First-principles data

compound  space group  method  result
cubic Sc$_{2}$RhCu  Fm$\bar{3}$m, No. 225  r2SCAN meta-GGA  unscreened Drude plasma energy 5.60 eV; lowest plasmon energy ħω_pl 12.72 eV; −ε′/ε″ (633 nm) 0.14; solar absorptivity of the opaque material 40 %; light transmittance τ$_{v}$ of a 10 nm layer 45 %; mean imaginary part of the interband dielectric function from 800 to 2500 nm 25
LaPdGe3  I4mm  r2SCAN meta-GGA  lanthanum electric field gradient (V$_{zz}$) -0.08 ×10²¹ V/m²; EFG asymmetry parameter η at the La site 0.00; magnitude of the La quadrupole coupling constant 0.393 MHz; highest nuclear quadrupole resonance frequency of lanthanum 0.084 MHz; palladium electric field gradient (V$_{zz}$) -1.84 ×10²¹ V/m²; EFG asymmetry parameter η at the Pd site 0.00
triclinic C$_{14}$H$_{12}$O$_{8}$S$_{4}$  P$\bar{1}$, No. 2  r2SCAN+rVV10  Bader partial charge averaged over C sites 0.52 e; Bader partial charge averaged over H sites 0.08 e; Bader partial charge averaged over O sites -1.18 e; Bader partial charge averaged over S sites 0.31 e
orthorhombic KRhUS$_{3}$  Cmcm, No. 63  r2SCAN meta-GGA  mean Bader basin volume V$_{Bader}$ of K 20.7 Å3; mean Bader basin volume V$_{Bader}$ of Rh 18.1 Å3; mean Bader basin volume V$_{Bader}$ of U 18.2 Å3; mean Bader basin volume V$_{Bader}$ of S 26.8 Å3